DFT results

| Formula | Space group | System | Theory | Average nearest-neighbor distance ⟨dNN⟩ [angstrom] | Film thickness measured between the outermost atomic centers [angstrom] | Shortest interatomic distance d_min [angstrom] |
|---|---|---|---|---|---|---|
| AgPdSc(0 0 1) surface | #63 | 10.7 Å thick film | r2SCAN | 2.766 | 8.774 | 2.709 |